{"compound": "monoclinic AgAuAl2", "space_group": "Pm", "system": "m/n superlattice, m = 3, n = 3", "method": "HSE06 hybrid DFT", "calculated E_g [eV]": 0.0}
{"compound": "orthorhombic BaPdRuSiGe", "space_group": "C222", "system": "m/n superlattice, m = 1, n = 1", "method": "rSCAN", "cell volume per atom [A^3/atom]": 21}